First-principles data

## gaseous Hf(OtBu)4, name: tetrakis(tert-butoxo)hafnium
ωB97M-V without VV10//ωB97X-D3(BJ) results
remark: not checked against measurements
mean static electronic polarisability: 38.0 Å³

## gaseous Nb(SH), name: (sulfanyl)niobium
ωB97M-V without VV10//ωB97X-D3(BJ) results
remark: not checked against measurements
mean static electronic polarisability: 15.4 Å³

## gaseous SiH(OMe)2, name: hydridodimethoxosilicon
ωB97M-V without VV10//ωB97X-D3(BJ) results
remark: not checked against measurements
mean static electronic polarisability: 9.71 Å³

## gaseous AlH2F, name: fluorodihydridoaluminium
ωB97M-V without VV10//ωB97X-D3(BJ) results
remark: not checked against measurements
mean static electronic polarisability: 4.11 Å³

## gaseous HfMe(OMe), name: methoxo(methyl)hafnium
ωB97M-V without VV10//ωB97X-D3(BJ) results
remark: not checked against measurements
mean static electronic polarisability: 16.1 Å³

## gaseous RhCl(OH), name: chloro(hydroxo)rhodium
ωB97M-V without VV10//ωB97X-D3(BJ) results
remark: not checked against measurements
mean static electronic polarisability: 8.26 Å³

## gaseous NiCl2(NMe3), name: dichloro(trimethylamine)nickel
ωB97M-V without VV10//ωB97X-D3(BJ) results
remark: not checked against measurements
mean static electronic polarisability: 15.2 Å³

## gaseous WOBr2, name: dibromooxotungsten
ωB97M-V without VV10//ωB97X-D3(BJ) results
remark: not checked against measurements; a ground state's spin is unsure
mean static electronic polarisability: 12.8 Å³

## gaseous Co(CO)(NO)(OH2), name: aqua(carbonyl)(nitrosyl)cobalt
ωB97M-V without VV10//ωB97X-D3(BJ) results
remark: not checked against measurements; spin-contaminated
mean static electronic polarisability: 10.4 Å³

## gaseous Ta(SiMe3)Cl4, name: tetrachloro(trimethylsilyl)tantalum
ωB97M-V without VV10//ωB97X-D3(BJ) results
remark: not checked against measurements
mean static electronic polarisability: 24.9 Å³

## gaseous SiMe2(NHSiMe3), name: dimethyl(trimethylsilylamido)silicon
ωB97M-V without VV10//ωB97X-D3(BJ) results
remark: not checked against measurements
mean static electronic polarisability: 19.3 Å³

## gaseous Ru(allyl)I(CO)2, name: (allyl)dicarbonyliodoruthenium
ωB97M-V without VV10//ωB97X-D3(BJ) results
remark: not checked against measurements
mean static electronic polarisability: 20.7 Å³